Calculated properties

With DFT (r2SCAN), we obtain for Co1 O6 Os1 Sb1 in P4₂nm, #102 a net magnetic moment μ of 0.10 Bohr magnetons per atom.